With DFT-LDA, we obtain for Zn3CdP8 (space group P1) (remark: doubtful: it includes the strain energy of another functional's geometry) a mixing energy relative to CdP2 and ZnP2 in the Pna21 structure of 10.21 meV per atom.